DFT results

## monoclinic RuFeTa2As2 [Pm, No. 6]
r²SCAN shifted to the HSE06 gap results
calculated onset–gap separation (E_onset − E_gap): 0.90 eV
photon energy hν at the 10 per micron onset of direct absorption: 2.55 eV
589 nm absorption coefficient due to k-conserving transitions: 0.51 per μm
ideal PCE at 0.5 μm absorber thickness (direct transitions only): 12.3 %

## triclinic C11H23FeN2SSi2 [P-1, No. 2]
r²SCAN+rVV10 results
iron electric field gradient (Vzz): -7.06 ×10²¹ V/m²
quadrupole asymmetry parameter for iron: 0.48
sulfur electric field gradient (Vzz): -2.01 ×10²¹ V/m²
quadrupole asymmetry parameter for sulfur: 0.48
abs(CQ) for S: 3.37 MHz
highest NQR transition frequency for S: 1.75 MHz